First-principles data

| formula | space group | theory | remark | ΔE_mix vs. Fm-3m Ba6HfO8 and Fm-3m Pb6HfO8 [meV/atom] |
|---|---|---|---|---|
| Ba2HfO8Pb4 | I4/mmm, tetragonal | GGA-PBEsol | doubtful: the cell and its end members may not have kept one structure | -17.90 |
| Ba4HfO8Pb2 | I4/mmm, tetragonal | GGA-PBEsol | doubtful: the cell and its end members may not have kept one structure | -22.11 |